Simulation summary

| Crystal | Space group | System | Theory | Energy difference ΔE with respect to the unstrained lattice [meV/atom] | Mean biaxial stress (tension positive) [GPa] |
|---|---|---|---|---|---|
| Ge1 O6 Si2 | C2 | +1% biaxial strain parallel to (001) | r²SCAN | 0.355 | 0.843 |